Calculations on Hf$_{2}$PdSi$_{2}$ in Immm (at 1.5 GPa) with HSE06 yield a computed band gap of 0.00 eV.
Calculations on YRhPtPd in Pmmm with HSE06 yield a computed band gap of 0.00 eV.
Calculations on ScPdCoGa in F$\bar{4}$3m with LAK (remark: not the ground state) yield a computed band gap of 0.00 eV.
With HSE06, we obtain for Sn2Ge3SeTe4 in R3m (-0.8% biaxial strain in the (11-20) plane) a computed band gap of 0.46 eV.
With HISS+SOC, we obtain for Zr$_{2}$CO in Pmma (with the lattice vectors of Zr$_{2}$CN) a computed band gap of 0.00 eV.
Calculations on LaCo$_{2}$Al in R$\bar{3}$m (with the lattice vectors of LaPd$_{2}$Al) with HSE06 yield a computed band gap of 0.00 eV.
With PBEsol+D3(BJ), we obtain for Be$_{2}$TeS in P2/m a computed band gap of 1.58 eV.
Calculations on Ge$_{2}$S$_{3}$ in R$\bar{3}$ with rVV10 yield a computed band gap of 0.25 eV.
Calculations on Al$_{2}$SSe$_{2}$ in Imm2 (with the lattice vectors of Ga$_{2}$SSe$_{2}$) with HSE06 yield a computed band gap of 3.32 eV.
With vdW-DF3-opt2, we obtain for Ge2Si7C in R3m a computed band gap of 0.00 eV.
Calculations on LaRh$_{2}$In$_{3}$ in P6/mmm with GGA-PBEsol yield a computed band gap of 0.00 eV.
Calculations on In$_{3}$Al$_{2}$P$_{4}$Sb in R3m with HSE03 (remark: doubtful: the gap is so narrow that the bands may be crossed or inverted) yield a computed band gap of 0.13 eV.